Computed values

amorphous BN (sp²-bonded) containing one interstitial Al atom (midgap Fermi level) was studied in HSE06 on r2SCAN geometries (remark: not checked against measurements; the glass is a bond-switching model), where its most stable charge state equals 1 e.

one extra In atom in carbon-doped silicon oxide (SiCOH) with a 1:3 methyl-to-Si ratio (midgap Fermi level) was studied in r2SCAN+rVV10 on r2SCAN geometries (remark: not checked against measurements; the glass is a bond-switching model), where its most stable charge state equals 1 e.

Within DFT-r2SCAN, Cu interstitial in a-Si₃N₄ (midgap Fermi level) (remark: not checked against measurements; a learned potential made the glass; the guest binds to a flaw of the glass in some cells) is found to have a most stable charge state of 1 e.

an interstitial Zn atom in amorphous hydrogenated silicon carbonitride, a-SiCN:H, containing 39 at.% H (midgap Fermi level) was studied in DD-PBE0 on r2SCAN geometries (remark: not checked against measurements; the glass is a bond-switching model; no lower charge was tried), where its most stable charge state equals 0.00 e.